{"compound": "germanium-I", "system": "lithium interstitial next to substitutional silicon (Li_i–Si_Ge), using measured cell parameters, net charge +1", "method": "DFT-r2SCAN", "mean QTAIM charge q(Ge) of 2 atoms 2.0 Å from the centre of the defect [e]": -0.21, "mean QTAIM charge q(Ge) of 4 atoms 3.2 Å from the centre of the defect [e]": -0.07, "mean QTAIM charge q(Ge) of 2 atoms 3.4 Å from the centre of the defect [e]": -0.07, "mean QTAIM charge q(Ge) of 2 atoms 3.5 Å from the centre of the defect [e]": -0.14, "net atomic charge from Bader analysis for one Ge atom 4.3 Å from the center of the defect [e]": -0.07, "mean QTAIM charge q(Ge) of 3 atoms 5.1 Å from the centre of the defect [e]": 0.01}